{"formula": "orthorhombic Ba2PdO3", "sg": "Immm", "xc": "mBJ", "calculated TB-mBJ direct–fundamental bandgap difference ΔEg [eV]": 0.35}
{"formula": "Ag2MoO4", "sg": "Fd-3m", "xc": "mBJ", "calculated TB-mBJ direct–fundamental bandgap difference ΔEg [eV]": 0.00}